Simulation summary

r2SCAN+rVV10 predicts that the reaction O-[C6H11]* + Hf(NMe2)4 → O-Hf(NMe2)3* + [C6H11]NMe2 (Hf(NMe2)4 = tetrakis(dimethylamido)hafnium) at a full inhibitor layer of 3-hexyne (bound by hexyne + H* → C6H11*; 2.5 per nm²) on amorphous HfO2 surface with an OH density of 6.7 nm⁻² (1.19 nm² cell) (remark: an unconfirmed saddle; one patch of a glass that a learned potential made) has a d(C–N) of the reacting pair at the TS of 1.49 Å, a d(Hf–O) of the reacting pair at the TS of 2.11 Å, a d(C–O) of the reacting pair at the TS of 1.88 Å and a d(Hf–N) of the reacting pair at the TS of 2.37 Å.